Simulation summary

Task: estimate the rev-vdW-DF2 result for MoO₂Cl₂* dissociation to MoOCl₂* + O* on H/Mo(110) with 10.7 H atoms/nm² (slab area 1.12 × 10⁻¹⁴ cm² per cell) (remark: the layer rearranges into a higher form than its reference, and a lower one may exist).
Answer: Mo-O distance in the transition state (breaking bond) 2.75 Å, magnitude of the transition state's imaginary frequency (rigid slab) 43 cm-1, net Bader charge on the adsorbate in the transition state -1.88 e and zero-point correction to the forward barrier -0.01 eV